BaHfO<sub>6</sub>PbSr (F-43m, no. 216); MACE-MPA-0 (machine-learned potential) (remark: doubtful: the cell and its end members may not have kept one structure); enthalpy of mixing ΔH<sub>mix</sub> from the Fm-3m end members Ba<sub>2</sub>PbHfO<sub>6</sub> and Sr<sub>2</sub>PbHfO<sub>6</sub>: 4.068 meV/atom